Crystal; Space group; Functional; Remark; Highest Γ-point phonon frequency [cm-1]
intermetallic NbTa₂W₃; P3̄m1; PET-OMat-S (machine-learned potential); without LO-TO splitting; 226
GeGaSbSe; P3m1; rVV10; without LO-TO splitting; 265